{"compound": "clean GaN(10-10) slab", "system": "surface Ga atom (bonded to H and 3 N; 0.1 Å above the adsorbate-free surface's top heavy atom; one of 2 alike) beside reacted Si2H6 (split into H4Si2 (on N) and 2 × H (on Ga)), areal coverage of 1.01 per square nanometer", "method": "r2SCAN ΔSCF on r2SCAN+rVV10 geometries", "remark": "its lab check passed, but had no case like this; other products may be lower", "core-level Ga 2p3/2 binding-energy shift (relative to the substrate's own line) [eV]": 0.36, "initial-state part of the Ga 2p3/2 shift (relative to the substrate's own line) [eV]": 0.21, "final-state (screening) part of the Ga 2p3/2 shift (relative to the substrate's own line) [eV]": 0.15}